At the r²SCAN level, HfIrGa2 (space group Cmcm, No. 63) shows a quadrupole asymmetry parameter for hafnium of 0.58, a magnitude of the Hf quadrupole coupling constant of 1747 MHz, a highest Hf NQR frequency of 361 MHz, an iridium electric field gradient (V_zz) of 17.5 ×10²¹ V/m² and a quadrupole asymmetry parameter for iridium of 0.56.
According to r²SCAN, Y2Pd3AuSi4 (space group P-4m2, No. 115) has a quadrupole asymmetry parameter for yttrium of 0.15, a gold electric field gradient (V_zz) of -1.22 ×10²¹ V/m², a quadrupole asymmetry parameter for gold of 0.00, a magnitude of the Au quadrupole coupling constant of 16.1 MHz and a highest Au NQR frequency of 8.04 MHz.
At the r²SCAN level, VMoPt2 (space group Cmmm, No. 65) shows a quadrupole asymmetry parameter for vanadium of 0.57, a platinum electric field gradient (V_zz) of -8.20 ×10²¹ V/m² and a quadrupole asymmetry parameter for platinum of 0.05.
According to r²SCAN, Sr8In2Si (space group Immm, No. 71) has a quadrupole asymmetry parameter for indium of 0.41, a silicon electric field gradient (V_zz) of -2.84 ×10²¹ V/m² and a quadrupole asymmetry parameter for silicon of 0.79.
At the r²SCAN level, UIrGa (space group P-62m, No. 189) shows a quadrupole asymmetry parameter for gallium of 0.35.
At the r²SCAN level, FeAuSn2 (space group P-3m1, No. 164) shows a quadrupole asymmetry parameter for iron of 0.07, a gold electric field gradient (V_zz) of -21.7 ×10²¹ V/m², a quadrupole asymmetry parameter for gold of 0.10, a magnitude of the Au quadrupole coupling constant of 287 MHz and a highest Au NQR frequency of 144 MHz.
At the r²SCAN+rVV10 level, Tl2HgGeTe4 (space group I-42m, No. 121) shows a quadrupole asymmetry parameter for thallium of 0.19, a mercury electric field gradient (V_zz) of -6.08 ×10²¹ V/m², a quadrupole asymmetry parameter for mercury of 0.00, a magnitude of the Hg quadrupole coupling constant of 56.9 MHz and a highest Hg NQR frequency of 28.4 MHz.
According to r²SCAN, NiPt6Al (space group Fmmm, No. 69) has a quadrupole asymmetry parameter for nickel of 0.50.